Calculations on Ba₆AlSb₂ [P6̄2m] with r2SCAN+rVV10 yield an occupation n_5p per Ba atom of 6.0, an occupied Ba 5p band center relative to the Fermi level of -14.68 eV, an occupation n_3p per Al atom of 3.5, an occupied Al 3p band center relative to the Fermi level of -0.90 eV, an occupation n_5s per Sb atom of 1.8 and an occupied Sb 5s band center relative to the Fermi level of -9.12 eV.
Calculations on Sr₂YNi₂AlO₇ [Ima2] with r2SCAN+U yield a maximum local spin magnetic moment μ_spin within a sphere of 1.61 Bohr magnetons and an energy of the lowest competing magnetic order relative to the lowest altermagnetic order of -1.0 meV per magnetic atom.